Simulation summary

Formula  Symmetry  Functional  450 nm reflectance [%]  550 nm reflectance [%]  633 nm reflectance [%]  650 nm reflectance [%]
Ti₇NiC₅  Cmcm, #63  r²SCAN  46  47  48  49
Ru₄Ga₃B₂  P4/mmm, #123  r²SCAN  45  42  46  47
TaNb₆Mo  Cmmm, #65  r²SCAN  57  56  57  57
Sc₂MnSi  Amm2, #38  r²SCAN  47  55  55  55
CaCuAlSi₂  I4̄m2, #119  r²SCAN  55  48  46  45
LaGa₂Al₄  Cmmm, #65  r²SCAN  68  73  71  70
Zr3Rh4Cu  Pmmm  r²SCAN  51  53  51  52
Pd₄Au₄In  I4/mmm, #139  r²SCAN  48  54  60  61
HfFeGe  I4/mmm  r²SCAN  41  47  50  50
BaCu₃Zn₂  P6/mmm, #191  r²SCAN  46  70  77  78
V₈C₂N  C2/m, #12  r²SCAN  56  56  56  57
Ti₈FeNi₃  P4/mmm, #123  r²SCAN  52  59  58  58
Mg5Pd4Ag  P4/mmm  r²SCAN  57  67  79  81
CaPtAuAl₂  P4/nmm, #129  r²SCAN  66  71  74  75
Hf₂Ru₅GaSi₂  P4/mbm, #127  r²SCAN  49  49  49  49
CaZr₄N₅  Immm, #71  r²SCAN  8  67  81  83